Simulation summary

Crystal	Space group	System	Functional	Remark	Result
Sc-substituted polar orthorhombic ZrO2 with Sc on 6.25% of cation sites and 1.56% of the O sites vacant to compensate it	-	(111) film at 0% biaxial strain, one quasi-random Zr30Sc2O63 cell	r2SCAN+rVV10	-	density 5.871 g/cc; effective polar-mode frequency 304 cm^-1
wurtzite GaN containing 8.33 at.% indium relative to total cations	-	(0001) film at -3% biaxial strain, one quasi-random Ga44In4N48 cell	r2SCAN+rVV10	-	density 6.543 g/cc; effective IR-active phonon frequency for E ⊥ c 584 cm^-1; effective polar phonon frequency along c 558 cm^-1
P42/nmc-phase ZrO2 whose cation sites are 6.25% Y and whose O sites are 1.56% vacant, the vacancies compensating the dopant	-	clamped to the polar phase's (001) plane at +1% biaxial strain, in its own lowest orientation, one quasi-random Zr30Y2O63 cell	r2SCAN+rVV10	-	density 5.871 g/cc; effective polar-mode frequency 184 cm^-1
Ba-substituted polar orthorhombic HfO2 with Ba on 3.12% of cation sites and 1.56% of the O sites vacant to compensate it	-	(111) film at +3% biaxial strain, one quasi-random Hf31BaO63 cell	r2SCAN+rVV10	-	density 10.015 g/cc; effective polar-mode frequency 263 cm^-1
P42/nmc-phase HfO2 whose cation sites are 6.25% Sc and whose O sites are 1.56% vacant, the vacancies compensating the dopant	-	clamped to the polar phase's (111) plane at -2% biaxial strain, in its own lowest orientation, one quasi-random Hf30Sc2O63 cell	r2SCAN+rVV10	the tetragonal cell is distorted, and is tetragonal only on average	density 10.125 g/cc; effective polar-mode frequency 229 cm^-1
tetragonal (P42/nmc) HfO2 with Ce on 12.5% of the cation sites	-	clamped to the polar phase's (111) plane at +2% biaxial strain, in its own lowest orientation, one quasi-random Hf28Ce4O64 cell	r2SCAN+rVV10	the tetragonal cell is distorted, and is tetragonal only on average	density 9.880 g/cc; effective polar-mode frequency 246 cm^-1
polar orthorhombic (Pca21) ZrO2 with La on 6.25% of the cation sites, compensating vacancies on 1.56% of the O sites and uncompensated vacancies on 3.12% of the O sites	-	stress-free, one quasi-random Zr30La2O61 cell	r2SCAN+rVV10	-	density 6.022 g/cc
P42/nmc-phase HfO2 whose cation sites are 3.12% Ca and whose O sites are 1.56% vacant, the vacancies compensating the dopant	-	clamped to the polar phase's (001) plane at 0% biaxial strain, in its own lowest orientation, one quasi-random Hf31CaO63 cell	r2SCAN+rVV10	-	density 10.269 g/cc; effective polar-mode frequency 107 cm^-1
polar orthorhombic (Pca21) Hf0.5Zr0.5O2 with La on 12.5% of the cation sites and compensating vacancies on 3.12% of the O sites	-	(001) film at +2% biaxial strain, one quasi-random Hf14Zr14La4O62 cell	r2SCAN+rVV10	the polar phase is strongly distorted	density 7.713 g/cc; effective polar-mode frequency 256 cm^-1
magnesium-doped Hf0.5Zr0.5O2, monoclinic P21/c polymorph, 3.12% cation-site substitution, 1.56% of O sites vacant as compensation	-	stress-free, one quasi-random Zr16Hf15MgO63 cell	r2SCAN+rVV10	-	density 7.746 g/cc; effective polar-mode frequency 347 cm^-1
polar orthorhombic (Pca21) Hf0.5Zr0.5O2 with Ti on 6.25% of the cation sites	-	(001) film at +3% biaxial strain, one quasi-random Hf15Zr15Ti2O64 cell	r2SCAN+rVV10	-	density 7.712 g/cc; effective polar-mode frequency 264 cm^-1
wurtzite ZnO with Mg on 4.17% of the cation sites	-	stress-free, one quasi-random Zn46Mg2O48 cell	r2SCAN+rVV10	-	density 5.650 g/cc; effective IR-active phonon frequency for E ⊥ c 410 cm^-1; effective polar phonon frequency along c 387 cm^-1
Ce-alloyed polar Pca2₁ Hf0.5Zr0.5O2 with Ce on 6.25% of cation sites	-	stress-free, one quasi-random Hf15Zr15Ce2O64 cell	r2SCAN+rVV10	-	density 8.169 g/cc; effective polar-mode frequency 301 cm^-1
elemental ruthenium (Ru)	P6_3/mmc	randomly distributed H interstitials, 3.1 per 100 lattice sites	DFT-PBEsol	-	density 12.6 g/cc; volume change relative to the perfect crystal with the same number of lattice sites (uncertainty at least 0.5 percentage points) 0.5 %
tetragonal (P42/nmc) ZrO2 with Ge on 6.25% of the cation sites, with the dopants filling adjacent cation planes in turn, normal to the polar phase's b axis	-	stress-free, Zr30Ge2O64 cell	r2SCAN+rVV10	-	density 6.088 g/cc; effective polar-mode frequency 246 cm^-1
solid Cu2(C8H17N2O)2 (C8H17N2O has SMILES COC(=NC(C)C)[N-]C(C)C)	-	molecular crystal, space group P-1, 4 formula units per primitive cell	rev-vdW-DF2	-	density 1.438 g/cc
ZrO2:Y,Sc (P21/c monoclinic), Y on 3.12% and Sc on 3.12% of cation sites, compensating vacancies on 1.56% of O sites	-	stress-free, one quasi-random Zr30YScO63 cell	r2SCAN+rVV10	-	density 5.720 g/cc; effective polar-mode frequency 347 cm^-1
monoclinic (P21/c) Hf0.5Zr0.5O2 with Er on 6.25% of the cation sites and compensating vacancies on 1.56% of the O sites	-	clamped to the polar phase's (001) plane at 0% biaxial strain, in its own lowest orientation, one quasi-random Hf15Zr15Er2O63 cell	r2SCAN+rVV10	-	density 8.036 g/cc; effective polar-mode frequency 347 cm^-1
solid Os2(C5HF6N2)2(CO)6 (C5HF6N2 has SMILES FC(F)(F)c1cc(C(F)(F)F)[n-]n1)	-	molecular crystal, space group P-421m, 2 formula units per primitive cell	rev-vdW-DF2	-	density 2.810 g/cc; lattice constant a 11.812 Å; lattice constant c 8.087 Å; lowest optic mode frequency at the Brillouin-zone centre 28 cm^-1
B and Y co-doped wurtzite AlN (16.7% and 16.7% of cation sites, respectively)	-	stress-free, one quasi-random Al32B8Y8N48 cell	r2SCAN+rVV10	-	density 3.697 g/cc; effective IR-active phonon frequency for E ⊥ c 558 cm^-1; effective polar phonon frequency along c 505 cm^-1
Al-substituted HfO2 in the tetragonal P42/nmc structure (12.5% of cation sites, filled layer by layer in adjacent planes normal to the polar phase's c axis) with charge-balancing vacancies on 3.12% of the O sublattice	-	stress-free, Hf28Al4O62 cell	r2SCAN+rVV10	the tetragonal cell is distorted, and is tetragonal only on average	density 9.638 g/cc; effective polar-mode frequency 266 cm^-1
monoclinic (P21/c) ZrO2 with Al on 12.5% of the cation sites and Mo on 6.25% of the cation sites	-	stress-free, one quasi-random Zr26Al4Mo2O64 cell	r2SCAN+rVV10	the monoclinic phase is strongly distorted	density 5.595 g/cc; effective polar-mode frequency 330 cm^-1
tetragonal (P42/nmc) ZrO2 with Ba on 6.25% of the cation sites and compensating vacancies on 3.12% of the O sites	-	clamped to the polar phase's (111) plane at +2% biaxial strain, in its own lowest orientation, one quasi-random Zr30Ba2O62 cell	r2SCAN+rVV10	the tetragonal cell is distorted, and is tetragonal only on average	density 5.938 g/cc; effective polar-mode frequency 195 cm^-1
monoclinic P21/c Hf0.5Zr0.5O2	-	clamped to the polar phase's (001) plane at -3% biaxial strain, in its own lowest orientation, one quasi-random Hf16Zr16O64 cell	r2SCAN+rVV10	-	density 8.331 g/cc; effective polar-mode frequency 374 cm^-1
wurtzite Al0.67Sc0.33N containing 16.7 at.% gallium relative to total cations	-	(0001) film at +2% biaxial strain, one quasi-random Al24Sc16Ga8N48 cell	r2SCAN+rVV10	-	density 3.793 g/cc; effective IR-active phonon frequency for E ⊥ c 573 cm^-1; effective polar phonon frequency along c 441 cm^-1
indium-doped HfO2, monoclinic P21/c polymorph, 12.5% cation-site substitution, 3.12% of O sites vacant as compensation	-	stress-free, one quasi-random Hf28In4O62 cell	r2SCAN+rVV10	-	density 9.669 g/cc; effective polar-mode frequency 340 cm^-1
iridium (Ir)	Fm-3m	randomly distributed substitutional P on Ir sites, 12.0 per 100 lattice sites	DFT-PBEsol	many defects may have changed form on relaxing; not fully relaxed	density 20.3 g/cc; volume change relative to the perfect crystal with the same number of lattice sites (uncertainty at least 0.5 percentage points) 0.4 %
solid Zr(C8H16NO)4 (C8H16NO has SMILES CC(C)N=C([O-])C(C)(C)C)	-	molecular crystal, space group Cc, 2 formula units per primitive cell	rev-vdW-DF2	-	density 1.221 g/cc; unique-axis lattice constant 14.983 Å; lowest optic mode frequency at the Brillouin-zone centre 20 cm^-1
vanadium disilicide (VSi2)	P6_222	disorder due to antisite defects, long-range order parameter 0.76, where 1 is ordered and 0 random	DFT-PBEsol	-	density 4.65 g/cc; volume change relative to the perfect crystal with the same number of lattice sites (uncertainty at least 0.5 percentage points) 2.2 %
Eu-substituted polar orthorhombic HfO2 with Eu on 12.5% of cation sites and 3.12% of the O sites vacant to compensate it	-	stress-free, one quasi-random Hf28Eu4O62 cell	r2SCAN+rVV10	-	density 10.028 g/cc; effective polar-mode frequency 288 cm^-1
wurtzite AlN containing 4.17 at.% chromium relative to total cations	-	stress-free, one quasi-random Al46Cr2N48 cell	r2SCAN+rVV10	-	density 3.347 g/cc; effective IR-active phonon frequency for E ⊥ c 672 cm^-1; effective polar phonon frequency along c 614 cm^-1
wurtzite Ga0.75Sc0.25N with Lu on 16.7% of the cation sites	-	stress-free, one quasi-random Ga28Sc12Lu8N48 cell	r2SCAN+rVV10	-	density 6.193 g/cc; effective IR-active phonon frequency for E ⊥ c 521 cm^-1; effective polar phonon frequency along c 423 cm^-1